{"formula": "tetragonal Ta8NbS", "sg": "#129", "xc": "r²SCAN+rVV10", "theoretical energy gap [eV]": 0.00}
{"formula": "Sr6La2NiC", "sg": "P-3m1", "xc": "r²SCAN", "theoretical energy gap [eV]": 0.00}
{"formula": "triclinic CsB2F7", "sg": "#1", "xc": "GGA-PBE", "theoretical energy gap [eV]": 7.56}
{"formula": "tetragonal CuMnBr4", "sg": "#112", "xc": "r²SCAN+rVV10", "theoretical energy gap [eV]": 0.06}
{"formula": "monoclinic ordered YBr0.5Cl2.5", "sg": "#6", "xc": "r²SCAN+rVV10", "theoretical energy gap [eV]": 4.20}
{"formula": "orthorhombic NaCuMn2O6", "sg": "#63", "xc": "r²SCAN+rVV10", "theoretical energy gap [eV]": 1.49}
{"formula": "orthorhombic KAuTe2", "sg": "#47", "xc": "HSEsol", "theoretical energy gap [eV]": 0.00}
{"formula": "monoclinic NaV2O4", "sg": "#10", "xc": "r²SCAN", "theoretical energy gap [eV]": 0.00}